Task: estimate the B3LYP-D4/C-PCM with 12 explicit outer waters result for aqueous [Ce(H2PO4)(OH)(H2O)6]²⁺ (dodecahedral, singlet, ligand bound by 1 phosphoryl O, protonated at phosphoryl O ×2; ligand, in any protonation state: phosphate).
Answer: mean cerium–phosphoryl oxygen bond length 2.279 angstrom, average Ce–OH bond length 2.081 angstrom, mean Ce–O(water) bond distance 2.515 angstrom, number of hydrogen bonds accepted from the solute by outer-shell water molecules 12 and hydrogen-bond number NHB (donor: outer waters, acceptor: solute) 4